{"formula": "YPt3B2", "sg": "P6/mmm, #191", "case": "on the lattice of YRu3B2", "xc": "r²SCAN", "near-Fermi-level density of states (DOS, window half-width ≈ 0.2 eV) [states/eV per atom]": 0.577}
{"formula": "Fe2CoNi", "sg": "P4/mmm, #123", "case": "-1.5% biaxial strain in the (110) plane", "xc": "LDA (VWN)", "near-Fermi-level density of states (DOS, window half-width ≈ 0.2 eV) [states/eV per atom]": 1.179, "average electron speed at the Fermi level [10⁵ m/s]": 2.368, "DOS spin polarization near E_F [%]": -72.71, "largest single-site spin moment (m_max) [μ_B]": 2.584}